First-principles data

HfTiWPd (space group P4mm, no. 99) / MS2 (remark: doubtful: it includes the strain energy of another functional's geometry) / E_form -0.34 eV per atom
MgGeSe3 (space group R-3) / revTPSS (remark: doubtful: it includes the strain energy of another functional's geometry) / E_form -0.58 eV per atom
CaSnO3 (space group Cmcm, no. 63) / LDA / E_form -2.59 eV per atom
Y2NaAgS4 (space group Pm, no. 6) / LDA / E_form -1.68 eV per atom
ordered Mg0.4Cd0.4Hg0.2Te (space group Imm2, no. 44) / r²SCAN / E_form -0.68 eV per atom
Pt4Mg3In5 (space group P-43m, no. 215) / r²SCAN / E_form -0.66 eV per atom
Cu2Sn (space group Fd-3m, no. 227) / SCAN (remark: doubtful: it includes the strain energy of another functional's geometry) / E_form 0.12 eV per atom
V4ZnAlC2 (space group P-6m2, no. 187) / PBEsol / E_form -0.50 eV per atom
NbPt2Ge3 (space group Pm, no. 6) / LDA (remark: doubtful: it includes the strain energy of another functional's geometry) / E_form -0.35 eV per atom
Nb4AlC2P (space group P-6m2, no. 187) / TM / E_form -0.75 eV per atom
FeSnF6 (space group R-3, no. 148) / r²SCAN / E_form -2.57 eV per atom
NiCu3 (space group P4/mmm, no. 123) / LDA (remark: doubtful: it includes the strain energy of another functional's geometry) / E_form 0.02 eV per atom
Ta2NbAsSb2 (space group Amm2, no. 38) / r²SCAN / E_form -0.25 eV per atom
ordered CdSn0.5Ge0.5P2 (space group I-4, no. 82) / PBEsol / E_form -0.09 eV per atom
Zr2Ru (space group P-3m1) / r²SCAN-L / E_form -0.30 eV per atom
Zr8Co2NiPt (space group P422, no. 89) / AM05 / E_form -0.41 eV per atom